Simulation summary

Compound; Symmetry; Case; Functional; Remark; Result
Co1 P1 S4; -; free-standing 2D crystal; rSCAN; -; electron affinity χ 4.94 eV
Cr1 S1 Se1; P3m1; -1.5% biaxial strain parallel to (0001); rev-vdW-DF2; -; mean atomic volume 18.1 Å³ per atom
Na1 S2 V1; C2/m; +4.5% biaxial strain parallel to (001), zero out-of-plane strain; PBE; -; total magnetic moment per atom 0.00 μB/atom
Al9 Ir2; P21/c; uniaxial strain ε = -2.4% along [001]; r2SCAN+rVV10; -; DOS near E_F (about ±0.4 eV) 0.199 states/eV per atom
Bi2FeAlO6; R3; +4.5% shear strain between [1-100] and [0001]; PBEsol; doubtful; harmonic average of the effective mass of holes over crystal directions 2.885 m_0
gallium monotelluride; -; free-standing 2D crystal, +1.6% equibiaxial in-plane strain; PBE; without LO-TO splitting; top zone-centre optical mode 271 cm^-1
Ni1 Pd1 Sn2; P-3m1; -; PBEsol; -; mean atomic volume 18.4 Å³ per atom
GaAlSb2; P-4m2; at 4 GPa; PET-OMAD-S (machine-learned potential); without LO-TO splitting; top zone-centre optical mode 348 cm^-1